{"formula": "CaGaGeH", "sg": "P3m1", "case": "(0001) slab", "xc": "r2SCAN+rVV10", "surface formation energy [J/m²]": 0.8}
{"formula": "PtBe", "sg": "P63/mmc", "case": "(10-11) slab", "xc": "GGA-PBE", "surface formation energy [J/m²]": 1.5}
{"formula": "NdPaN2Se", "sg": "P2/m", "case": "(11-1) surface", "xc": "r²SCAN", "surface formation energy [J/m²]": 0.8}
{"formula": "ordered Rb0.5Na0.5Pd2P2", "sg": "Pmc21", "case": "(100) slab, terminated at a different atomic plane", "xc": "r²SCAN", "surface formation energy [J/m²]": 0.5}
{"formula": "wurtzite AlN", "sg": "P63mc", "case": "(11-20) surface", "xc": "r2SCAN+rVV10", "surface formation energy [J/m²]": 2.7}
{"formula": "Sr", "sg": "Fm-3m", "case": "(110) slab", "xc": "r²SCAN", "surface formation energy [J/m²]": 0.4}
{"formula": "ZnSc2Ga2O7", "sg": "R3m", "case": "(10-11) slab", "xc": "r²SCAN", "surface formation energy [J/m²]": 1.3}
{"formula": "ThAuAl", "sg": "P-62m", "case": "(0001) slab", "xc": "r2SCAN+rVV10", "surface formation energy [J/m²]": 1.7}
{"formula": "CuZn2Te3", "sg": "Cmc21", "case": "(021) slab", "xc": "GGA-PBE", "surface formation energy [J/m²]": 0.3}
{"formula": "MgZrAl2", "sg": "P4/mmm", "case": "(212) slab", "xc": "r²SCAN", "surface formation energy [J/m²]": 1.6}
{"formula": "D023 ZrAl3", "sg": "I4/mmm", "case": "(112) slab", "xc": "r²SCAN", "surface formation energy [J/m²]": 1.7}
{"formula": "AcSi2P2N7", "sg": "Pmn21", "case": "(010) slab", "xc": "r²SCAN", "surface formation energy [J/m²]": 1.8}
{"formula": "BaHo2NiO5", "sg": "P4/mbm", "case": "(201) surface, no spin", "xc": "r²SCAN", "surface formation energy [J/m²]": 1.7}
{"formula": "BaRhSi", "sg": "P4/nmm", "case": "(001) surface", "xc": "r2SCAN+rVV10", "surface formation energy [J/m²]": 0.3}
{"formula": "K2SiP2", "sg": "Ibam", "case": "(110) surface", "xc": "r2SCAN+rVV10", "surface formation energy [J/m²]": 0.3}
{"formula": "PdTh2N2", "sg": "I4/mmm", "case": "(105) slab", "xc": "r²SCAN", "remark": "perhaps lowered by a distortion", "surface formation energy [J/m²]": 0.8}
{"formula": "Li2MgPb", "sg": "Fm-3m", "case": "(100) slab", "xc": "r²SCAN", "surface formation energy [J/m²]": 0.7}
{"formula": "BiTh2N2", "sg": "I4/mmm", "case": "(103) slab", "xc": "GGA-PBE", "surface formation energy [J/m²]": 0.8}
{"formula": "ReOs", "sg": "Pmma", "case": "(001) slab", "xc": "r²SCAN", "surface formation energy [J/m²]": 3.2}
{"formula": "CaNiPtSi2", "sg": "I4mm", "case": "(101) slab, spin polarisation off", "xc": "r²SCAN", "surface formation energy [J/m²]": 1.4}
{"formula": "TiMo2", "sg": "I4/mmm", "case": "(110) slab", "xc": "GGA-PBE", "surface formation energy [J/m²]": 2.4}
{"formula": "SnSiS3", "sg": "Pnma", "case": "(010) surface", "xc": "r2SCAN+rVV10", "surface formation energy [J/m²]": 0.2}
{"formula": "CsRh2P2", "sg": "I4/mmm", "case": "(001) slab", "xc": "r2SCAN+rVV10", "surface formation energy [J/m²]": 0.5}
{"formula": "Th2Sn", "sg": "P63/mmc", "case": "(11-20) slab", "xc": "GGA-PBE", "surface formation energy [J/m²]": 1.0}